## film of NiP on InGaP2 (001)
r²SCAN with HSE06 band edges results
remark: this method failed its lab check
electron Schottky barrier: 0.98 eV
hole Schottky barrier: 0.75 eV

## hexagonal Co (0001) on a CdCl2 (0001) substrate
r²SCAN+rVV10 with HSE06 band edges results
remark: this method failed a lab check: a barrier's change between two metals on one substrate
electron Schottky barrier: 0.24 eV
hole Schottky barrier: 4.62 eV

## Ta (110) on a Gd2O3 (110) substrate
r²SCAN+rVV10 with HSE06 band edges results
remark: this method failed a lab check: a barrier's change between two metals on one substrate; 4f levels left out
electron Schottky barrier: 1.15 eV
hole Schottky barrier: 4.24 eV

## TiAl (110) on a CuPN2 (101) substrate
r²SCAN+rVV10 with HSE06 band edges results
remark: this method failed a lab check: a barrier's change between two metals on one substrate
electron Schottky barrier: 1.66 eV
hole Schottky barrier: 1.62 eV

## film of RhO2 on AlGaN2 (0001)
r²SCAN with HSE06 band edges results
remark: this method failed its lab check
electron Schottky barrier: 1.73 eV
hole Schottky barrier: 2.46 eV

## film of TiSi on SiGe (001)
r²SCAN with HSE06 band edges results
electron Schottky barrier: 0.67 eV
hole Schottky barrier: 0.37 eV

## Pt (001) on top of layered boron nitride-type BN (0001)
r²SCAN+rVV10 with HSE06 band edges results
electron Schottky barrier: 4.03 eV

## Na(110) on GaN(11−20) (wurtzite structure)
r²SCAN+rVV10 with HSE06 band edges results
electron Schottky barrier: 0.73 eV

## NiAl (110) on top of quartz-type SiO2 (0001)
r²SCAN+rVV10 with HSE06 band edges results
electron Schottky barrier: 2.71 eV

## Cmcm NbB(001) on P-3m1 Pd3P2S8(0001)
r²SCAN+rVV10 with HSE06 band edges results
remark: this method failed a lab check: a barrier's change between two metals on one substrate
electron Schottky barrier: 0.99 eV
hole Schottky barrier: 1.54 eV

## GaN–amorphous Ga2Hf2O7 interface
r²SCAN with hybrid band edges results
remark: a learned potential made the glass; this method failed a lab check: barrier for electrons
CBO (Ga2Hf2O7 minus GaN): 1.56 eV

## film of PdCoO2 on 6H-SiC (000-1)
r²SCAN with HSE06 band edges results
remark: this method failed its lab check
electron Schottky barrier: 0.88 eV
hole Schottky barrier: 2.03 eV

## 4H-SiC–amorphous GaNdO3 interface
r²SCAN with hybrid band edges results
remark: a learned potential made the glass; this method failed a lab check: barrier for electrons; 4f levels left out
CBO (GaNdO3 minus 4H-SiC): 0.055 eV

## 1L MoSe2 contacted by ZrN (100)
r²SCAN+rVV10 with HSE06 band edges results
remark: this method failed a lab check: a barrier's change between two contacts, against spectra
electron Schottky barrier: 0.285 eV
hole Schottky barrier: 1.521 eV

## Pt2Si (112) on an AgAlO2 (10-10) substrate
r²SCAN+rVV10 with HSE06 band edges results
remark: this method failed a lab check: a barrier's change between two metals on one substrate
electron Schottky barrier: 1.35 eV
hole Schottky barrier: 1.53 eV

## ZrSi2 on Si(110), with segregated P
r²SCAN with HSE06 band edges results
remark: this method failed its lab check
electron Schottky barrier: 0.40 eV
hole Schottky barrier: 0.71 eV